Simulation summary

Q: What does LAK with a full core hole on r2SCAN geometries give for an O atom (neighbours In at 2.04 Å (which has 5 O), In at 2.09 Å (6 O), In at 2.12 Å (5 O)) in amorphous In-Zn-O with In:Zn = 2:1 (defect-free, quenched sample 3, rearranged to a lower form, 1 eV broadening, energy scale calibrated to ZnO's measured peak) (remark: not checked against measurements; a learned potential made the glass)?
A: The O K-edge absorption cross section at the 1st of 3 peaks is 1.01 Mb, the X-ray absorption cross-section σ at the 2nd of 3 O K-edge peaks is 0.58 Mb and the maximum cross-section of the 3rd of 3 peaks in the O K-edge absorption spectrum is 0.60 Mb.

Q: What does LAK with a full core hole on r2SCAN geometries give for an O atom (neighbours Zn at 1.88 Å (which has 4 O), Ga at 1.89 Å (5 O), Zn at 1.99 Å (4 O), Ga at 2.15 Å (5 O)) in amorphous InGaZnO_x (In/Ga/Zn molar ratio 1/4/1) (defect-free, quenched sample 7, 1 eV broadening, energy scale calibrated to ZnO's measured peak) (remark: not checked against measurements; a learned potential made the glass)?
A: The O K-edge absorption cross section at the 1st of 4 peaks is 0.83 Mb, the X-ray absorption cross-section σ at the 2nd of 4 O K-edge peaks is 1.01 Mb, the maximum cross-section of the 3rd of 4 peaks in the O K-edge absorption spectrum is 0.53 Mb and the σ_peak (O K-edge, peak 4 of 4) is 0.38 Mb.

Task: estimate the r2SCAN with a full core hole result for an O atom (neighbours Ga at 1.82 Å (which has 4 O), Zn at 1.94 Å (4 O), Zn at 1.96 Å (4 O)) in amorphous Ga-Zn-O with Ga:Zn = 1:5 (defect-free, quenched sample 7, 1 eV broadening, energy scale calibrated to ZnO's measured peak) (remark: not checked against measurements; a learned potential made the glass).
Answer: O K-edge absorption cross section at the 1st of 4 peaks 0.89 Mb, X-ray absorption cross-section σ at the 2nd of 4 O K-edge peaks 1.05 Mb, maximum cross-section of the 3rd of 4 peaks in the O K-edge absorption spectrum 0.41 Mb and σ_peak (O K-edge, peak 4 of 4) 0.38 Mb

Q: What does r2SCAN with a full core hole give for an O atom (neighbours Ga at 1.84 Å (which has 4 O), Ga at 1.97 Å (4 O), In at 2.20 Å (5 O), In at 2.29 Å (6 O)) in amorphous InGaZnO_x (In/Ga/Zn molar ratio 2/3/1) (defect-free, quenched sample 6, 1 eV broadening, energy scale calibrated to ZnO's measured peak) (remark: not checked against measurements; a learned potential made the glass)?
A: The O K-edge absorption cross section at the 1st of 3 peaks is 1.27 Mb, the X-ray absorption cross-section σ at the 2nd of 3 O K-edge peaks is 1.18 Mb and the maximum cross-section of the 3rd of 3 peaks in the O K-edge absorption spectrum is 0.41 Mb.

Task: estimate the LAK with a full core hole on r2SCAN geometries result for an O atom (neighbours Ga at 1.82 Å (which has 4 O), Ga at 1.84 Å (4 O), Zn at 2.00 Å (4 O)) in amorphous Ga-Zn-O with Ga:Zn = 5:1 (defect-free, quenched sample 7, 1 eV broadening, energy scale calibrated to ZnO's measured peak) (remark: not checked against measurements; a learned potential made the glass).
Answer: O K-edge absorption cross section at the 1st of 2 peaks 1.25 Mb and X-ray absorption cross-section σ at the 2nd of 2 O K-edge peaks 0.82 Mb

Task: estimate the LAK with a full core hole on r2SCAN geometries result for an O atom (neighbours Ga at 1.85 Å (which has 4 O), Ga at 1.92 Å (4 O), Ga at 1.94 Å (5 O)) in amorphous In-Ga-O with In:Ga = 1:2 (defect-free, quenched sample 6, 1 eV broadening, energy scale calibrated to ZnO's measured peak) (remark: not checked against measurements; a learned potential made the glass).
Answer: O K-edge absorption cross section at the 1st of 4 peaks 1.04 Mb, X-ray absorption cross-section σ at the 2nd of 4 O K-edge peaks 1.10 Mb, maximum cross-section of the 3rd of 4 peaks in the O K-edge absorption spectrum 0.60 Mb and σ_peak (O K-edge, peak 4 of 4) 0.42 Mb

Task: estimate the r2SCAN with a full core hole result for an O atom (neighbours Ga at 1.82 Å (which has 4 O), Zn at 1.94 Å (4 O), In at 2.07 Å (5 O)) in amorphous InGaZnO4 (cooled at 3 K/ps) (defect-free, quenched sample 6, 1 eV broadening, energy scale calibrated to ZnO's measured peak) (remark: not checked against measurements; a learned potential made the glass).
Answer: O K-edge absorption cross section at the 1st of 3 peaks 0.99 Mb, X-ray absorption cross-section σ at the 2nd of 3 O K-edge peaks 0.86 Mb and maximum cross-section of the 3rd of 3 peaks in the O K-edge absorption spectrum 0.39 Mb

Q: What does r2SCAN with a full core hole give for an O atom (neighbours Zn at 2.01 Å (which has 5 O), Zn at 2.07 Å (4 O), In at 2.11 Å (5 O), Zn at 2.13 Å (5 O)) in amorphous InGaZnO_x (In/Ga/Zn molar ratio 3/1/1) (defect-free, quenched sample 8, 1 eV broadening, energy scale calibrated to ZnO's measured peak) (remark: not checked against measurements; a learned potential made the glass)?
A: The O K-edge absorption cross section at the 1st of 4 peaks is 1.11 Mb, the X-ray absorption cross-section σ at the 2nd of 4 O K-edge peaks is 0.61 Mb, the maximum cross-section of the 3rd of 4 peaks in the O K-edge absorption spectrum is 0.44 Mb and the σ_peak (O K-edge, peak 4 of 4) is 0.48 Mb.

Q: What does r2SCAN with half a core hole give for an O atom (neighbours Ga at 1.87 Å (which has 4 O), Ga at 1.88 Å (5 O), Zn at 1.96 Å (3 O)) in amorphous Ga-Zn-O with Ga:Zn = 2:1 (defect-free, quenched sample 4, 1 eV broadening, energy scale calibrated to ZnO's measured peak) (remark: not checked against measurements; a learned potential made the glass)?
A: The O K-edge absorption cross section at the 1st of 3 peaks is 1.09 Mb, the X-ray absorption cross-section σ at the 2nd of 3 O K-edge peaks is 1.21 Mb and the maximum cross-section of the 3rd of 3 peaks in the O K-edge absorption spectrum is 0.45 Mb.

Task: estimate the r2SCAN with a full core hole result for an O atom (neighbours Ga at 1.91 Å (which has 5 O), Ga at 2.02 Å (5 O), In at 2.05 Å (6 O), In at 2.23 Å (6 O)) in amorphous In-Ga oxide (In:Ga = 1:5) (defect-free, quenched sample 3, 1 eV broadening, energy scale calibrated to ZnO's measured peak) (remark: not checked against measurements; a learned potential made the glass).
Answer: O K-edge absorption cross section at the 1st of 3 peaks 1.07 Mb, X-ray absorption cross-section σ at the 2nd of 3 O K-edge peaks 0.73 Mb and maximum cross-section of the 3rd of 3 peaks in the O K-edge absorption spectrum 0.90 Mb

Task: estimate the r2SCAN with a full core hole result for an O atom (of a hydroxyl; neighbours Zn at 2.06 Å (which has 4 O), In at 2.16 Å (5 O), In at 2.30 Å (6 O); H at 1.019 Å; 1.02 Å from the defect) at interstitial H (charge +1; as a hydroxyl; nearest metals Zn at 2.3 Å, Zn at 2.4 Å, In at 2.6 Å, In at 2.8 Å and In at 2.9 Å) in amorphous In-Zn oxide (In:Zn = 1:3) (1 eV broadening, energy scale calibrated to ZnO's measured peak) (remark: not checked against measurements; a learned potential made the glass).
Answer: O K-edge absorption cross section at the 1st of 2 peaks 0.83 Mb and X-ray absorption cross-section σ at the 2nd of 2 O K-edge peaks 1.49 Mb

Q: What does r2SCAN with a full core hole give for an O atom (neighbours In at 2.13 Å (which has 5 O), In at 2.17 Å (5 O), Zn at 2.20 Å (5 O), In at 2.22 Å (5 O)) in amorphous In-Ga-Zn oxide (In:Ga:Zn = 3:1:2) (defect-free, quenched sample 7, 1 eV broadening, energy scale calibrated to ZnO's measured peak) (remark: not checked against measurements; a learned potential made the glass)?
A: The O K-edge absorption cross section at the 1st of 3 peaks is 0.79 Mb, the X-ray absorption cross-section σ at the 2nd of 3 O K-edge peaks is 0.86 Mb and the maximum cross-section of the 3rd of 3 peaks in the O K-edge absorption spectrum is 0.61 Mb.